{"compound": "BaZn2Bi2", "space_group": "I4/mmm", "system": "neutral Ba interstitial, 25-atom cell", "method": "optPBE-vdW", "average DOS within approximately ±0.4 eV of the Fermi level [states/eV per atom]": 0.359}
{"compound": "Sn₂Ge₅", "space_group": "P-1", "system": "V_Sn⁰ center (next to 2 Ge and 2 Sn), 28-site supercell", "method": "PBEsol", "average DOS within approximately ±0.4 eV of the Fermi level [states/eV per atom]": 0.268}
{"compound": "Co₄ZnSi₃", "space_group": "R3", "method": "HSEsol", "average DOS within approximately ±0.4 eV of the Fermi level [states/eV per atom]": 0.178, "spin polarisation in the vicinity of the Fermi level [%]": -26.06, "maximum local spin moment [Bohr magnetons]": 0.852}
{"compound": "Sr₂PtI", "space_group": "P2₁/m", "system": "V_I⁰ center, 32-site supercell", "method": "HSE03", "average DOS within approximately ±0.4 eV of the Fermi level [states/eV per atom]": 0.388}
{"compound": "Ta₃NbV", "space_group": "C2/m", "system": "W_Ta center (next to 2 Nb, 8 Ta and 4 V), dopant: W, 8.33%", "method": "AM05", "remark": "doubtful: the k-mesh, or the interpolation on it, may be too coarse", "average DOS within approximately ±0.4 eV of the Fermi level [states/eV per atom]": 1.345}
{"compound": "HfSeTe", "space_group": "P3m1", "method": "HSE12s", "average DOS within approximately ±0.4 eV of the Fermi level [states/eV per atom]": 0.115}
{"compound": "VMo", "space_group": "Fd-3m", "method": "vdW-DF3-opt2", "average DOS within approximately ±0.4 eV of the Fermi level [states/eV per atom]": 0.872}
{"compound": "AuAg₄In₇", "space_group": "Amm2", "system": "Auᵢ⁰ center, 24-site supercell", "method": "HSE06", "average DOS within approximately ±0.4 eV of the Fermi level [states/eV per atom]": 0.308}
{"compound": "Hf5Ir3", "space_group": "P63/mcm", "system": "Au substituting for Ir, 8.33% Au", "method": "HSE06", "average DOS within approximately ±0.4 eV of the Fermi level [states/eV per atom]": 0.664}
{"compound": "RuCo₄InGa₂", "space_group": "I4/mmm", "method": "PBEsol", "average DOS within approximately ±0.4 eV of the Fermi level [states/eV per atom]": 0.953, "spin polarisation in the vicinity of the Fermi level [%]": 1.72, "maximum local spin moment [Bohr magnetons]": 0.472}
{"compound": "Co₃NiAs₃S₅", "space_group": "R3", "system": "V_S⁰ center (site 2 of 3), 24-site supercell", "method": "WC", "average DOS within approximately ±0.4 eV of the Fermi level [states/eV per atom]": 0.445}
{"compound": "ScSb", "space_group": "P6₃/mmc", "system": "Sc_Sb⁰ center (site 2 of 2), 32-site supercell", "method": "r2SCAN", "average DOS within approximately ±0.4 eV of the Fermi level [states/eV per atom]": 0.442}
{"compound": "Ni₉Si₂Sb", "space_group": "P4/mmm", "system": "V_Sb⁰ center, 48-site supercell", "method": "HSE06", "average DOS within approximately ±0.4 eV of the Fermi level [states/eV per atom]": 0.477}
{"compound": "RuNi2Pt2Pd", "space_group": "I-4m2", "method": "HSE06", "remark": "doubtful: the cells may be in different spin or electronic states, so their differences needn't come from the stated change", "average DOS within approximately ±0.4 eV of the Fermi level [states/eV per atom]": 0.549}
{"compound": "Sc₄CS₃", "space_group": "I4/mmm", "method": "r2SCAN", "average DOS within approximately ±0.4 eV of the Fermi level [states/eV per atom]": 0.340, "G_VRH [GPa]": 80.79, "Young's modulus (Voigt–Reuss–Hill average) [GPa]": 195.0, "elastic tensor component C11 [GPa]": 270.1, "elastic tensor component C12 [GPa]": 38.48, "elastic tensor component C13 [GPa]": 40.87}
{"compound": "Mg₄Ag₄Bi₃Sb", "space_group": "I4mm", "method": "r2SCAN", "average DOS within approximately ±0.4 eV of the Fermi level [states/eV per atom]": 0.169, "E_mix (ref. MgAgBi and MgAgSb, both P4/nmm) [meV atom⁻¹]": 4.439}
{"compound": "Au₈AgZn₅", "space_group": "I-4", "system": "In_Zn center (site 1 of 2), on 1 of 10 sublattice sites", "method": "HSE06", "average DOS within approximately ±0.4 eV of the Fermi level [states/eV per atom]": 0.236}
{"compound": "In2CuMnS4", "space_group": "I-42m", "system": "Re substituting for Mn, 1 in 4", "method": "r2SCAN", "average DOS within approximately ±0.4 eV of the Fermi level [states/eV per atom]": 0.287, "spin polarisation in the vicinity of the Fermi level [%]": -9.86, "total magnetic moment per cell [Bohr magnetons]": 14.26, "maximum local spin moment [Bohr magnetons]": 4.357}
{"compound": "EuAg₄In₈", "space_group": "C2/m", "method": "PBEsol", "average DOS within approximately ±0.4 eV of the Fermi level [states/eV per atom]": 0.574, "spin polarisation in the vicinity of the Fermi level [%]": 40.85, "maximum local spin moment [Bohr magnetons]": 6.886}
{"compound": "MoSi2-type Ti2Pd", "space_group": "I4/mmm", "system": "Pt substituting for Ti, 1 in 18", "method": "LDA", "average DOS within approximately ±0.4 eV of the Fermi level [states/eV per atom]": 0.924}
{"compound": "Sr₅Ag₂In", "space_group": "Fmmm", "system": "In_Ag⁰ center (site 2 of 2), 32-site supercell", "method": "r2SCAN", "remark": "doubtful: a label or description may not fit the structure that was computed", "average DOS within approximately ±0.4 eV of the Fermi level [states/eV per atom]": 0.755}
{"compound": "ScHf₂Co₄Si₄", "space_group": "C2/m", "system": "Nb_Hf center, on 1 of 6 sublattice sites", "method": "EV93", "average DOS within approximately ±0.4 eV of the Fermi level [states/eV per atom]": 0.633}
{"compound": "Mg₂AuGa₂", "space_group": "C2/m", "system": "Al_Mg center (9-fold site), on 1 of 12 sublattice sites", "method": "r2SCAN", "average DOS within approximately ±0.4 eV of the Fermi level [states/eV per atom]": 0.284}
{"compound": "ZrTi₂WC₄", "space_group": "C2/m", "method": "LDA", "average DOS within approximately ±0.4 eV of the Fermi level [states/eV per atom]": 0.321}